First-principles data

Calculations on C16H19CrS2 (space group P-1, #2) with r2SCAN+rVV10 shifted to the HSE06 gap yield a RI at 589 nm (vibration direction 28° from b) of 1.84, an index of refraction at 589 nm along a principal axis tilted 22° from a of 1.91 and a RI at 589 nm (vibration direction 63° from b) of 2.07.

Calculations on FeP2O7 (space group P-1) with r2SCAN+U shifted to the HSE06 gap yield an index of refraction at 589 nm along a principal axis tilted 56° from a of 1.73, a RI at 589 nm (vibration direction 42° from b) of 1.91 and an index of refraction at 589 nm along a principal axis tilted 47° from a of 2.53.

With r2SCAN+U+rVV10 shifted to the HSE06 gap, we obtain for FeCl2F2 (space group Cmmm, #65) a refractive index na at 589 nm of 1.63, an index of refraction for b-polarized light (589 nm) of 2.04 and a real part of the refractive index for E ∥ c at 589 nm of 8.50.

Calculations on CsGaZrBr6 (space group P-31c, #163) with r2SCAN+rVV10 shifted to the HSE06 gap yield an index of refraction at 589 nm for light polarized perpendicular to the c-axis of 2.23 and a real part of the refractive index for E ∥ c at 589 nm of 1.91.

With r2SCAN+rVV10 shifted to the HSE06 gap, we obtain for C12H8O4 (space group C2/c, #15) a refractive index at 589 nm at 42° to the c axis of 1.57, an index of refraction at 589 nm along a principal axis tilted 36° from a of 2.05 and an index of refraction for b-polarized light (589 nm) of 2.42.

With r2SCAN+rVV10 shifted to the HSE06 gap, we obtain for Cu2CdI3Br (space group Cm, #8) an index of refraction at 589 nm along a principal axis tilted 38° from a of 2.26, an index of refraction for b-polarized light (589 nm) of 2.31 and a refractive index at 589 nm at 36° to the c axis of 2.31.

In experiments on AgInTe2 (I-42d), the refractive index is 3.4 (chalcopyrite). With r2SCAN+rVV10 shifted to the HSE06 gap, we obtain for AgInTe2 (space group I-42d, #122) an index of refraction at 589 nm for light polarized perpendicular to the c-axis of 3.58 and a real part of the refractive index for E ∥ c at 589 nm of 3.55.

Calculations on Mg3Fe4V6O24 (space group P-1, #2) with r2SCAN+U shifted to the HSE06 gap yield an index of refraction at 589 nm along a principal axis tilted 45° from a of 2.15, a RI at 589 nm (vibration direction 23° from b) of 2.18 and a refractive index at 589 nm at 44° to the c axis of 2.21.

Calculations on Cs2VI5 (space group Fmm2, #42) with r2SCAN+U+rVV10 shifted to the HSE06 gap yield a refractive index na at 589 nm of 2.17, an index of refraction for b-polarized light (589 nm) of 2.06 and a real part of the refractive index for E ∥ c at 589 nm of 2.11.

With r2SCAN shifted to the HSE06 gap, we obtain for ScTc2O8Cl (space group P-3m1, #164) an index of refraction at 589 nm for light polarized perpendicular to the c-axis of 2.29 and a real part of the refractive index for E ∥ c at 589 nm of 2.27.

Calculations on UBr2Cl2 (space group C2/m, #12) with r2SCAN+rVV10 shifted to the HSE06 gap yield a refractive index at 589 nm at 44° to the c axis of 1.88, an index of refraction for b-polarized light (589 nm) of 1.92 and an index of refraction at 589 nm along a principal axis tilted 41° from a of 2.05.

Calculations on Mn2CrV3(PO4)6 (space group P1, #1) with r2SCAN+U shifted to the HSE06 gap yield a RI at 589 nm (vibration direction 58° from b) of 1.68, a refractive index at 589 nm at 16° to the c axis of 1.80 and a RI at 589 nm (vibration direction 38° from b) of 1.88.

With r2SCAN+rVV10 shifted to the HSE06 gap, we obtain for Rb3Ge2Br5Cl2 (space group I4/mmm) an index of refraction at 589 nm for light polarized perpendicular to the c-axis of 2.80 and a real part of the refractive index for E ∥ c at 589 nm of 2.15.

Calculations on AgMgHg2F8 (space group P-1, #2) with r2SCAN shifted to the HSE06 gap yield a RI at 589 nm (vibration direction 48° from b) of 1.64, a refractive index at 589 nm at 38° to the c axis of 1.77 and a RI at 589 nm (vibration direction 44° from b) of 1.84.

With r2SCAN+U shifted to the HSE06 gap, we obtain for Ba2CrO4 (space group P2_1/c, #14) a refractive index at 589 nm at 8° to the c axis of 1.94, an index of refraction at 589 nm approximately perpendicular to the bc-plane of 1.98 and an index of refraction for b-polarized light (589 nm) of 2.02.

With r2SCAN+rVV10 shifted to the HSE06 gap, we obtain for AgCl2 (space group C2/m, #12) a refractive index at 589 nm at 6° to the c axis of 0.12, a RI at 589 nm (vibration direction 7° from b) of 0.25 and an index of refraction at 589 nm approximately perpendicular to the bc-plane of 1.98.